Calculated properties

1. VTiO₃ (C2/c), random solid solution: r2SCAN+U average first-neighbour V–O interatomic distance 2.08 angstrom, average first-neighbour Ti–O interatomic distance 2.01 angstrom
2. YScSi₂O₇ (C2/m), random solid solution: r²SCAN average first-neighbour Y–O interatomic distance 2.26 angstrom, average first-neighbour Sc–O interatomic distance 2.14 angstrom
3. GdTiₓMn₁₋ₓO₃ (x = 0.5) (Pnma), random solid solution: r2SCAN+U average first-neighbour Ti–O interatomic distance 1.99 angstrom, average first-neighbour Mn–O interatomic distance 2.15 angstrom
4. AlₓZr₁₋ₓB₂ (x = 0.5) (P6/mmm), random solid solution: r²SCAN average first-neighbour Al–B interatomic distance 2.47 angstrom, average first-neighbour Zr–B interatomic distance 2.51 angstrom
5. Ag₃Sn₀.₅Sb₀.₅ (Pmmn), random solid solution: r²SCAN average first-neighbour Ag–Sn interatomic distance 3.00 angstrom, average first-neighbour Ag–Sb interatomic distance 3.03 angstrom
6. Si0.933Sn0.067 (Fd-3m), random alloy: r²SCAN average Si–Si nearest-neighbor distance 2.37 angstrom, average first-neighbour Si–Sn interatomic distance 2.54 angstrom, average Sn–Sn nearest-neighbor distance 2.72 angstrom
7. Sr₂Cu₀.₅Pd₀.₅O₃ (Immm), random solid solution: r²SCAN average first-neighbour Cu–O interatomic distance 1.95 angstrom, average first-neighbour Pd–O interatomic distance 2.03 angstrom
8. CuGaTe0.75Se1.25 (I-42d), random alloy: r2SCAN+rVV10 average first-neighbour Cu–Te interatomic distance 2.54 angstrom, average first-neighbour Cu–Se interatomic distance 2.41 angstrom, average first-neighbour Ga–Te interatomic distance 2.60 angstrom, average first-neighbour Ga–Se interatomic distance 2.45 angstrom
9. MgSe₁₋ₓSₓ (x = 0.511) (F-43m), random solid solution: r2SCAN+rVV10 average first-neighbour Mg–Se interatomic distance 2.55 angstrom, average first-neighbour Mg–S interatomic distance 2.46 angstrom
10. HgₓV₁₋ₓSe (x = 0.733) (F-43m), random solid solution: r2SCAN+rVV10 average first-neighbour Hg–Se interatomic distance 2.68 angstrom, average first-neighbour V–Se interatomic distance 2.49 angstrom
11. Te₁₋ₓOₓ (x = 0.027) (P3₁21), random solid solution: r2SCAN+rVV10 average Te–Te nearest-neighbor distance 2.85 angstrom, average first-neighbour Te–O interatomic distance 2.04 angstrom
12. Au0.762Pt0.238Al2 (Fm-3m), random alloy: r²SCAN average first-neighbour Au–Al interatomic distance 2.61 angstrom, average first-neighbour Pt–Al interatomic distance 2.55 angstrom